Computed values

Formula; Symmetry; Method; Result
Lu2ZrSb2; P4/nmm; r2SCAN+rVV10, from the Fermi surface; mean plasma frequency 3.21 eV
PbC4O4; C2/m; r2SCAN; optical dielectric constant 3.97